Computed values

We ran r2SCAN on an O vacancy near the interface of Si4O5N2 on Si(001) (0.3 Å into the amorphous Si4O5N2 from interface 1, total charge 0, reaction: Si-Si + H2S → Si-SH + H-Si) (remark: one path at one site in one model; not checked against measurements) and found that its energy of the initial state relative to the neutral site alone and H2S in the gas is -0.06 eV, its energy of the transition state relative to the neutral site alone and H2S in the gas is 2.10 eV and its energy of the final state relative to the neutral site alone and H2S in the gas is -0.12 eV. When a Ga dangling bond (backed by three N) with added F (charge 0; 0.2 Å into the GaN from the interface at the Ga face (0001) of GaN; nearest its centre are F at 0.9 Å, Ga at 0.9 Å and N at 2.1 Å) in a stack of Al2SiO5 on (0001) GaN is calculated with PBEsol on HSE06 geometries (remark: atoms' shifts narrowly missed their lab check; one small model of the interface), the initial-state Ga 2p binding-energy shift caused by the defect (one atom 3.7 Å from the defect's centre) is 0.11 eV, the initial-state Al 2p binding-energy shift caused by the defect (one atom 3.8 Å from the defect's centre) is -0.13 eV, the initial-state Ga 2p binding-energy shift caused by the defect (one atom 3.8 Å from the defect's centre) is 0.12 eV, the initial-state N 1s binding-energy shift caused by the defect (one atom 4.0 Å from the defect's centre) is 0.11 eV and the initial-state Ga 2p binding-energy shift caused by the defect (one atom 4.0 Å from the defect's centre) is 0.15 eV.